Calculated properties

Q: What does DD-PBE0 on HSE06 geometries give for Mn at the B position in c-BN (charge -1, spin 5/2, about Td symmetry, nucleus: B with 4 N at 1.56 to 1.57 Å, 4.42 Å from the atom with the most spin, mean of 12 alike)?
A: The isotropic ¹¹B hyperfine coupling a is 0.03 MHz, the axial ¹¹B hyperfine coupling b (A∥ = a + 2b) is 0.27 MHz, the quadrupole coupling eQVzz/h of ¹¹B is -0.14 MHz and the net spin on the atom (in its Voronoi cell) is 0.001 electrons.

Q: What does PBEsol on HSE06 geometries give for a defect pair of B at the Si position and B at the Si position in HfSiO₄ (space group I4₁/amd, No. 141) (charge -1, spin 1/2, about C1 symmetry, nucleus: B with 4 O at 1.44 to 1.63 Å, part of the defect, 1.63 Å from the atom with the most spin) (remark: this charge is never the stable one)?
A: The isotropic ¹¹B hyperfine coupling a is -11.7 MHz, the axial ¹¹B hyperfine coupling b (A∥ = a + 2b) is 1.37 MHz, the quadrupole coupling eQVzz/h of ¹¹B is 1.31 MHz and the net spin on the atom (in its Voronoi cell) is -0.011 electrons.